First-principles data

crystal	space group	case	theory	remark	result
ordered Sn0.5Si0.5O2(010) surface	Cmmm, #65	t_film = 6.4 Å	r2SCAN	-	valence band maximum below the vacuum level 7.8 eV
Y2Pt	Pnma, #62	zinc incorporated on the platinum sublattice, substitution level 1/8	r2SCAN	-	cell parameter a 7.129 Å; b-axis lattice constant 4.818 Å; lattice parameter c 8.833 Å; average distance from the dopant site to its 7 nearest neighbors 3.027 Å; ΔV/V (per-atom volumes) 0.423 %
Ca2Ir2InSn3	Cm	(010) surface, 8.7 Å film	PBEsol	-	surface energy σ 1.2 J/m2
SrY3In4	P4/mmm, #123	neutral strontium monovacancy, 32-atom supercell, elemental reference states	PET-OMAD-S (machine-learned potential)	-	defect formation energy 1.5 eV
Co2Ni2InSb	P-6m2	-	PBEsol	not the ground state	formation energy 0.0 eV/atom
MoAl4	Cm, #8	zinc incorporated on the aluminum sublattice (site 1 of 7), substitution level 1/24	r2SCAN+SOC	-	density of states N(E) averaged over approximately EF ± 0.4 eV 0.377 states/eV per atom
ZrRuRhGa	F-43m	(110) surface, 6.6 Å film	HSE06	-	theoretical energy gap 0.0 eV
ordered Mg0.8Zn0.2Y(101) surface	P4/mmm, #123	t_film = 10.8 Å	vdW-DF3-opt1	-	density of states N(E) averaged over approximately EF ± 0.2 eV 1.255 states/eV per atom
epsilon-Au3In	-	-	OFR2	-	density of states N(E) averaged over approximately EF ± 0.2 eV 0.308 states/eV per atom
Mg14GaSn	P-6m2	neutral Ga-on-Mg antisite (next to 2 Ga and 10 Mg), 32-atom cell	HISS	-	density of states N(E) averaged over approximately EF ± 0.4 eV 0.354 states/eV per atom
SrCuMnSe3(110) surface	Cmcm, #63	t_film = 11.2 Å	r2SCAN	-	net magnetization 0.7 μ_B/atom
Ti5Pt3	P-4m2, #115	gold incorporated on the platinum sublattice (12-fold site), substitution level 1/12	BEEF-vdW	doubtful: it includes the strain energy of another functional's geometry	energy of substitution 1.3 eV